Simulation summary

When TiNi4Ga in F-43m, No. 216 is calculated with GGA-PBEsol, the V/N is 11.8 Å³ per atom. When TaVMo2 in C2/m, No. 12 is calculated with HSE, the formation energy from the elements is -0.08 eV per atom. When Mg2Pb2SnS5 in R3m, No. 160 (2 GPa) is calculated with GGA-PBEsol (remark: without LO-TO splitting), the highest phonon wavenumber at q = 0 (without LO–TO splitting) is 324 cm⁻¹. We ran HSE on HgZn3S2Se2 in Pm, No. 6 (+2% strain applied along the [100] axis) and found that its length of lattice vector a is 6.708 Å, its unit-cell edge length b is 3.985 Å, its lattice parameter c is 6.939 Å, its calculated density is 5.540 g/cm³, its average nearest-neighbor distance is 2.413 Å and its shortest center-to-vertex distance in the Zn coordination polyhedron is 2.345 Å. We ran HSE on Rh6GaSn in Cmmm, No. 65 and found that its near-Fermi-level density of states (DOS, window half-width ≈ 0.4 eV) is 0.630 states/eV per atom, its highest Γ-point phonon frequency of the simulation cell is 247.4 cm⁻¹ and its mixing energy relative to Rh3Sn and Rh3Ga in the I4/mmm structure is 12.26 meV/atom. When LaCuGa2Al4 in P4/mmm, No. 123 is calculated with PET-MAD-S 1.6 (machine-learned potential), the polycrystalline shear modulus in the Voigt-Reuss-Hill approximation is 49.18 GPa, the VRH-averaged elastic modulus E is 122.8 GPa, the C11 is 142.2 GPa, the C12 is 33.95 GPa, the C13 is 60.00 GPa and the C33 is 145.8 GPa. When InAl4As2Sb3 in Cm is calculated with PET-OMAD-S+D3(BJ) (machine-learned potential), the bulk modulus K is 58 GPa. When CuZn2WAs4 in I-42m, No. 121 is calculated with HISS, the near-Fermi-level density of states (DOS, window half-width ≈ 0.2 eV) is 0.404 states/eV per atom. We ran r²SCAN on Sr3PbO4 in Amm2, No. 38 (ε_biax = +4.5% in the (100) plane) and found that its E_strained − E_unstrained is 30.52 meV/atom and its ⟨σ∥⟩ (tension positive) is 5.374 GPa. When AuSn2In in I4/mmm, No. 139 is calculated with PET-OMAD-S (machine-learned potential) (remark: doubtful: it relaxed to a cell whose proportions differ from the given one's by over 8%), the C11 is 15.20 GPa, the C12 is 105.3 GPa, the C13 is 54.85 GPa, the C33 is 66.33 GPa and the C44 is -0.75 GPa. We ran r²SCAN on L12 PtNi3 (ε_biax = +2% in the (110) plane) and found that its V/N is 12.2 Å³ per atom. When Cr2Mn3Al in P4/mmm, No. 123 (ε_biax = +1.5% in the (001) plane) is calculated with DFT-LDA, the near-Fermi-level density of states (DOS, window half-width ≈ 0.2 eV) is 0.736 states/eV per atom, the E_strained − E_unstrained is 7.878 meV/atom and the ⟨σ∥⟩ (tension positive) is 7.868 GPa. We ran r²SCAN on Sr2PdPtSn6 in Amm2, No. 38 and found that its wavenumber of the lowest-lying optical phonon at the Brillouin zone centre (negative if imaginary) is 45.65 cm⁻¹. We ran GGA-PBEsol on NaGaS2 in P-3m1, No. 164 and found that its C13 is 23.94 GPa, its C33 is 106.5 GPa, its C44 is 25.36 GPa, its νH is 0.270, its polycrystalline longitudinal sound velocity is 5.437 km/s and its transverse acoustic velocity vT in polycrystalline form is 3.053 km/s. We ran optB86b-vdW on HfPtPd2 in I4/mmm, No. 139 and found that its formation energy from the elements is -0.90 eV per atom. We ran r²SCAN on Co3Ga2B2 in Cmmm, No. 65 and found that its wavenumber of the lowest-lying optical phonon at the Brillouin zone centre (negative if imaginary) is 79.62 cm⁻¹. We ran MACE-MPA-0 (machine-learned potential) on MoRu2Ni in P4/mmm, No. 123 (remark: without LO-TO splitting) and found that its highest phonon wavenumber at q = 0 (without LO–TO splitting) is 184 cm⁻¹. We ran HSE on ZnIn2S2Se2 in P1, No. 1 (6 GPa) and found that its calculated Eg is 2.26 eV. We ran HSE on GdIr2Ga2 in I4/mmm, No. 139 (+1% strain applied along the [001] axis) and found that its near-Fermi-level density of states (DOS, window half-width ≈ 0.2 eV) is 0.391 states/eV per atom, its spin polarization near EF is -10.75 %, its largest atomic spin magnetic moment is 7.147 μ_B, its E_strained − E_unstrained is 0.883 meV/atom and its longitudinal stress in uniaxial tension (+) or compression (−) is 1.553 GPa. We ran HSE on ScIn2AlN4 in R-3m, No. 166 (ε_biax = +2.4% in the (0001) plane) and found that its calculated minimum direct band gap is 2.823 eV. We ran GGA-PBEsol on Ti2VMo2 in R-3m, No. 166 and found that its V/N is 15.0 Å³ per atom. When Co2NiAl in P4/mmm (-2% uniaxial strain along [110]) is calculated with GGA-PBEsol (remark: without LO-TO splitting), the highest phonon wavenumber at q = 0 (without LO–TO splitting) is 381 cm⁻¹. When Ti2PtPdGa2 in P-6m2, No. 187 (8 GPa) is calculated with HSE (remark: without LO-TO splitting), the highest phonon wavenumber at q = 0 (without LO–TO splitting) is 320 cm⁻¹. When Mo2NiRh in Cmmm, No. 65 is calculated with HSE, the wavenumber of the lowest-lying optical phonon at the Brillouin zone centre (negative if imaginary) is 86.13 cm⁻¹. When L12 NbRu3 in Pm-3m is calculated with PET-OMat-S (machine-learned potential), the V/N is 14.8 Å³ per atom. When MgZnSi2As4 in I-4, No. 82 is calculated with PET-OMat-S (machine-learned potential), the polycrystalline shear modulus in the Voigt-Reuss-Hill approximation is 34.85 GPa, the VRH-averaged elastic modulus E is 88.06 GPa, the C11 is 95.70 GPa, the C12 is 43.50 GPa, the C13 is 47.71 GPa and the C33 is 88.72 GPa. We ran HSE06+BSE on BeZnSe2 in P-4m2, No. 115 and found that its refractive index at λ = 589 nm from the Bethe–Salpeter equation is 2.696. When BaMg2Sb2 in I4/mmm, No. 139 is calculated with HSE, the calculated minimum direct band gap is 1.259 eV. We ran r²SCAN on MgCd3Se4 in Pmm2, No. 25 and found that its static k value is 9.0. We ran EV93 on Mg3Zn2Se5 in I-4m2 and found that its effective mass of electrons is 0.21 m_0. When NiCu3Ag2 in P-3m1, No. 164 (-1% strain applied along the [0001] axis) is calculated with PET-OMAD-S (machine-learned potential), the wavenumber of the lowest-lying optical phonon at the Brillouin zone centre (negative if imaginary) is 52.72 cm⁻¹. When Al3InSe4 in Pm-3m, No. 221 (-0.8% strain applied along the [110] axis) is calculated with TM, the V/N is 20.9 Å³ per atom.